First-principles data

- NdTa3O9 (P21/m): DFT (r2SCAN) mass density 8.24 g/cc, energy relative to the most stable decomposition products -5 meV per atom
- triclinic Sr$_4$Ca$_3$CdCo$_4$(PO$_4$)$_8$ (#1): r2SCAN+U mass density 4.01 g/cc, energy relative to the most stable decomposition products 13 meV per atom
- rhombohedral K$_3$SmBr$_6$ (#146): r2SCAN+rVV10 mass density 3.30 g/cc, energy relative to the most stable decomposition products 51 meV per atom
- cubic CuIn$_{31}$P$_{32}$ (#215): r2SCAN+rVV10 mass density 4.75 g/cc, energy relative to the most stable decomposition products 28 meV per atom, energy of cohesion 3.44 eV per atom, DOS(E$_F$) 0.24 per eV per atom
- AuCu3-type NdPt$_3$: DFT (PBEsol) mass density 17.11 g/cc, energy relative to the most stable decomposition products 70 meV per atom, DOS(E$_F$) 0.72 per eV per atom
- hexagonal AlTe (#194): r2SCAN+rVV10 mass density 4.09 g/cc, energy relative to the most stable decomposition products 2 meV per atom, energy of cohesion 3.56 eV per atom
- monoclinic LiYO$_2$ (#14): DFT (r2SCAN) mass density 4.10 g/cc, energy relative to the most stable decomposition products 15 meV per atom, energy of cohesion 6.00 eV per atom; vs lab value: LiYO2 (phase not stated): density 4.12 g/cm³
- tetragonal FeCo$_2$Al$_4$ (#139): DFT (r2SCAN) mass density 5.12 g/cc, energy relative to the most stable decomposition products 90 meV per atom, energy of cohesion 4.39 eV per atom, DOS(E$_F$) 0.22 per eV per atom
- orthorhombic Nd$_2$Co$_3$Al$_9$ (#63): DFT (r2SCAN) mass density 5.21 g/cc, energy relative to the most stable decomposition products 24 meV per atom, DOS(E$_F$) 0.45 per eV per atom
- orthorhombic Tl$_2$GeO$_3$ (#36): DFT (r2SCAN) mass density 7.80 g/cc, energy relative to the most stable decomposition products 22 meV per atom, energy of cohesion 4.08 eV per atom
- trigonal ordered HgTe$_{0.8}$Se$_{0.2}$ (#156): r2SCAN+rVV10 mass density 7.87 g/cc, energy relative to the most stable decomposition products 21 meV per atom, energy of cohesion 1.80 eV per atom, DOS(E$_F$) 0.02 per eV per atom
- cubic Zr$_3$MoC$_4$ (#221): DFT (r2SCAN) mass density 7.06 g/cc, energy of cohesion 7.31 eV per atom, DOS(E$_F$) 0.357 per eV per atom